First-principles data

| Compound | Space group | Theory | Hyperbolic window width [eV] | Average interband ε₂ between 800 and 2500 nm |
|---|---|---|---|---|
| Au5Zn4Bi | P4/mmm | DFT-r2SCAN | 0.00 | 65 |
| La4PtAl | P21/m | DFT-r2SCAN | 0.00 | 47 |
| Y3Rh4In | P4/mmm | DFT-r2SCAN | 0.00 | 36 |
| YMg3Pd4 | P4/mmm, #123 | DFT-r2SCAN | 0.00 | 41 |
| Ba2AuS | Pmmn | r2SCAN+rVV10 | 0.22 | 10 |
| Mg14GaSb | P-6m2 | DFT-r2SCAN | 0.00 | 83 |
| LaMg2Rh2 | I4/mmm, #139 | DFT-r2SCAN | 0.00 | 30 |
| La2Ru2Al3 | C2/m, #12 | DFT-r2SCAN | 0.00 | 39 |
| Sc3Zn2Al | Cmmm | DFT-r2SCAN | 0.00 | 15 |
| HfTi4N4 | I4/m, #87 | DFT-r2SCAN | 0.00 | 39 |
| AgZn4Al5 | C2/m | DFT-r2SCAN | 0.00 | 35 |
| Sr4GeP | P4/mmm | DFT-r2SCAN | 0.00 | 1.3 |
| MgTi4S8 | C2/m, #12 | DFT-r2SCAN | 0.50 | 3.5 |
| SrCa3Pd | Pmn21, #31 | r2SCAN+rVV10 | 0.00 | 36 |
| CaPd5In7 | Imm2, #44 | DFT-r2SCAN | 0.00 | 53 |
| SrBi3 | Immm, #71 | r2SCAN+rVV10 | 0.00 | 38 |
| MgPd2In4 | R-3m | DFT-r2SCAN | 0.00 | 42 |
| LaYPt4Ge4 | P4mm, #99 | DFT-r2SCAN | 0.00 | 33 |
| Ca2RhSn2 | C2/m, #12 | DFT-r2SCAN | 0.00 | 21 |
| Mg3Ag12Ga | P4/mmm, #123 | DFT-r2SCAN | 0.00 | 15 |
| Ba2Au3In4Sn | P-4m2, #115 | DFT-r2SCAN | 0.00 | 37 |
| ordered Mg2.5Zn0.5Au | Pbam, #55 | DFT-r2SCAN | 0.00 | 64 |
| Sc2MgAu2Zn2Al | P-4m2 | DFT-r2SCAN | 0.00 | 33 |
| BaPd3Si2 | C2/m, #12 | DFT-r2SCAN | 0.00 | 43 |
| Sc2Cu2Ag | P4/mbm, #127 | DFT-r2SCAN | 0.00 | 38 |
| CaYNi2In4 | Amm2, #38 | DFT-r2SCAN | 0.00 | 29 |
| SrMgBi2 | P4/nmm | r2SCAN+rVV10 | 1.29 | 1.1 |
| AgZn3 | P-6m2, #187 | DFT-r2SCAN | 0.00 | 44 |
| Zn8Ga | I4/mmm, #139 | DFT-r2SCAN | 0.00 | 34 |
| Sr6PdPt2 | P-31m | DFT-r2SCAN | 0.00 | 24 |
| La5ZnGa4 | P4/mmm, #123 | DFT-r2SCAN | 0.00 | 37 |
| Nb3Ru | Cmcm, #63 | DFT-r2SCAN | 0.00 | 61 |